Simulation summary

compound  space group  case  theory  result
rhombohedral Nb₂Zr₂C₃  R3m  neutral missing carbon atom (site 3 of 3), 28-atom cell  r2SCAN  mean outward shift of the defect site's first shell of neighbours 0.062 Å; largest shift of a host atom 0.093 Å
monoclinic Ni₆CoHf₂  C2/m  -  r2SCAN+rVV10  net moment 0.3 μB/atom